At the r2SCAN meta-GGA level, AgInSiSe4 (space group I-4) shows a formation energy of -0.53 eV per atom.
According to r2SCAN meta-GGA, NdAu2Al2 (space group P4/nmm) (remark: 4f moments left out) has a magnetic moment of 0.00 μB per atom.
At the r²SCAN+U level, a neutral O vacancy in SrNi2(AsO4)2 (space group R-3) shows a change of the net moment by a vacancy of 0.00 μB.
According to r2SCAN meta-GGA, hydrogen in an interstitial position (H_i) in hexagonal Pd2Si has a change of the cell's net moment with one H atom added of 0.00 μB.